First-principles data

* gas-phase dissociative electron attachment e⁻ + SiH(OMe) → SiH + OCH3⁻: PBE0-D3(BJ)//ωB97X-D3(BJ) (remark: not checked against measurements) thermochemical threshold at 0 K 3.04 eV
* gaseous WH, name: tungsten monohydride: ωB97M-V//ωB97X-D3(BJ) cation relaxation energy (E_relaxed − E_neutral geometry) -0.01 eV, energy change on structural relaxation of the anion after vertical electron attachment 0.00 eV
* gas-phase dissociative electron attachment e⁻ + Rh(Me-amd) → Rh⁻ + Me-amd, Me-amd: N,N'-dimethylacetamidinato: B2GP-PLYP-D3(BJ)//ωB97X-D3(BJ) (remark: not checked against measurements; a ground state's spin is unsure; spin-contaminated; an atom's spin-orbit lowering may be too small) thermochemical threshold at 0 K 2.01 eV
* amorphous HfO2 with 6.7 OH groups/nm², surface Hf atom (bonded to 6 O, and to N of the adsorbate; 3.3 Å below the adsorbate-free surface's top heavy atom) beside intact adsorbed N2O, at a coverage of 0.84/nm²: PBEsol ΔSCF on r²SCAN+rVV10 geometries (remark: its lab check passed, but had no case like this; one small patch, and a learned potential made the glass; less sure for a transition metal in a compound) ΔBE(Hf 4f7/2) vs. the substrate peak 0.31 eV
* 2H-molybdenum diselenide, Si interstitial (Si_i): r²SCAN+rVV10 closest silicon–selenium distance, charge state -2 2.10 Å
* Si(100)-(2×1):H,OH with one of each on every dimer and all OH along the same edge of the row, surface Si atom (bonded to H and 2 Si, and to O of the adsorbate; 1.0 Å below the adsorbate-free surface's top heavy atom) beside reacted RuO4 (split into O2Ru (on Si) and 2 × O (on Si)), at a coverage of 0.85/nm²: HSE06 ΔSCF on r²SCAN+rVV10 geometries (remark: its lab check passed, but had no case like this; other products may be lower) Si 2p3/2 BE (vs. E_vac of the adsorbate-free surface, one-point calibration to experiment) 104.72 eV, ΔBE(Si 2p3/2) vs. the substrate peak 1.04 eV
* amorphous 3:2:1 indium-gallium-zinc oxide, O atom (bonded to 3 Ga; to 1 In and 2 Ga without the defect; 3.52 Å from the defect) at interstitial H (charge -1; as a hydroxyl; nearest metals In at 2.6 Å, In at 2.7 Å, In at 2.9 Å, In at 2.9 Å and Ga at 3.2 Å): r²SCAN (remark: such values missed their lab check; a learned potential made the glass; it may ionize in a larger cell; metals trap two of the electrons, and in HSE06 such forms are almost never as stable as charge +1; the sign means little, as η is near 1) ¹⁷O quadrupolar coupling constant C_Q -2.48 MHz, asymmetry parameter η of the electric field gradient tensor 0.92
* low-density a-InGaZnO4 model with ρ = 5.24 g·cm⁻³, O atom (bonded to 2 Ga and 1 Zn at 1.87 to 1.97 Å), melt-quench model no. 1, without defects: r²SCAN (remark: such values missed their lab check; a learned potential made the glass) ¹⁷O quadrupolar coupling constant C_Q 3.89 MHz, asymmetry parameter η of the electric field gradient tensor 0.28
* amorphous 1:3:6 indium-gallium-zinc oxide, O atom (neighbours Ga at 1.84 Å (which has 4 O), Zn at 1.89 Å (3 O), In at 2.06 Å (5 O); 2.56 Å from the defect) at an O vacancy (charge +2; the missing O was bonded to 1 In and 3 Zn; nearest metals Zn at 2.2 Å, In at 2.4 Å, Zn at 2.8 Å, Ga at 3.0 Å and Zn at 3.0 Å), broadening of 1 eV, energy axis shifted so the ZnO peak matches experiment: r²SCAN with half a core hole (remark: such values missed their lab check; a learned potential made the glass) X-ray absorption onset E_onset at the O K edge (0.25 Mb criterion) 532.21 eV, center of gravity of the O K-edge absorption from 528 to 548 eV 538.78 eV, O K-edge XAS peak position (1st of 4 peaks) 534.3 eV, position of the 2nd of 4 oxygen K-edge absorption peaks 536.9 eV, O K-edge XANES peak position (peak 3 of 4) 539.1 eV, O K-edge XAS peak position (4th of 4 peaks) 542.3 eV
* amorphous Ga-Zn-O with Ga:Zn = 1:5, Ga atom (bonded to 4 O; 3.05 Å from the defect) at interstitial H (charge -1; as a hydroxyl; nearest metals Zn at 2.2 Å, Ga at 2.3 Å, Zn at 2.5 Å, Zn at 2.6 Å and Zn at 2.7 Å): r²SCAN (remark: not checked against measurements; a learned potential made the glass; metals trap two of the electrons, and in HSE06 such forms are almost never as stable as charge +1; includes a lasting rearrangement of the glass; without the cell's charged background, about 0.2 eV higher per unit of positive charge; with the core hole its sign may differ) initial-state Ga 1s core-level shift (CLS) from the mean Ga binding energy in the defect-free film -0.07 eV, Ga 1s BE shift (initial state only, same atom, defective minus pristine) 0.23 eV
* Ir(CH2CHCH2) + O → Ir(CH2CCH2) + OH reaction with all species adsorbed on Ir(211): RPBE//rev-vdW-DF2 (remark: this method puts whole depositions too far uphill) reaction energy for separately adsorbed reactants and products 0.28 eV
* AlN(10-10), with one F on each top Al and one H on each top N, etch step *AlF + *NH + HF(g) + HF(g) → *AlF-F + *NH-H + HF(g) (HF splitting its H-F bond over AlF and NH, with a second HF as the proton's relay), 0.93 nm² cell: r²SCAN+rVV10 (remark: not checked against measurements; a better way to the gas may need less) overall activation energy (maximum energy rise from any state to any later state, desorption included) 2.30 eV
* 4H-SiC (space group P6₃mc) in which Sb replaces 2.08% of the Si atoms (1.0×10²¹ cm⁻³), neutral dopant in a periodic supercell, hexagonal site with 4 C neighbors, undoped r2SCAN lattice parameters, 3m site symmetry, without SOC: HSE06 on r²SCAN geometries (remark: not checked against measurements) theoretical energy gap of the pure host crystal 3.136 eV
* (10-10) surface of fluorinated wurtzite-type ZnO, 11.9 F atoms/nm², ligand transfer F* + SiCl4 → Cl* + SiFCl3, which hands Cl to a top Zn atom (originally bonded to 4 F and 1 O; already with 1 Cl in place of as many F), surface unit cell of 1.34 nm²: ωB97M-V//r²SCAN+rVV10 (remark: not checked against measurements; the surface is metastable, as it has a lower form) adsorption energy before reaction (negative if bound) -0.55 eV, ΔE (separated reactants → separated products) -0.96 eV, reaction energy before product desorption, relative to the separated reactants -1.49 eV, desorption energy (E_des) of the gas-phase product 0.52 eV
* amorphous Si3N4 surface carrying 4.3 × 10¹⁴ NH2/cm² and 4.3 × 10¹⁴ NH/cm², band of the scissor of NH2 bonded to Si (5 modes per cell), 1.2 nm² supercell: r²SCAN+rVV10 (remark: not checked against measurements; one small patch, and a learned potential made the glass) IR band intensity per simulation cell (electric field along the surface normal) 130 km/mol
* Al at the metal/ceramic-type coincidence boundary joining Ir(111) to the Si-terminated (111) face of 3C-SiC, interfacial solute density of one atom per 0.77 nm², 4:3 surface cells in coincidence at 30°, SiC side strained by 1.9% and 1.9%: RPBE (remark: not checked against measurements; an idealized interface, with no sites tried inside the SiC) lowest segregation energy, referenced to a substitutional site in bulk Ir (negative values favour segregation) -0.28 eV